DFT results

tungsten silicide [I4/mmm], freestanding 1.14 nm (110) film, slab of 5 atomic layers, ordered N adlayer (5.6 atoms/nm²) on the top surface, 300 K, transport along [1-1-1]
functional: PBEsol + non-self-consistent spin-orbit coupling on rescaled r²SCAN geometries
remark: not checked against measurements
G_ball/W: 6.03 G₀/nm
ballistic electrical conductance divided by cross-section area: 0.412 ×10¹⁵ S/m²
area-normalized ballistic conductance relative to bulk: 2.52
ratio of electrical conductivity to that of the bulk for a common constant relaxation time: 1.02
ballistic conductance relative to the clean film along the same crystal direction: 1.02